HSE06 run on HgCu2SiSSe3 (Cm, No. 8) finished: heat of formation = -0.44 eV atom⁻¹